DFT results

- initially bare m-ZrO2(-111) after adsorption of 10.5 HBr/nm², 1.33 nm² cell: r2SCAN+rVV10 (remark: a rebuilt layer, which a real surface needn't reach; from a provisional projection) mean Br-Zr ICOHP for added bromine bonded to 1 Zr -3.11 eV, mean Br-Zr bond order (ICOBI) for added Br bonded to 1 Zr 0.58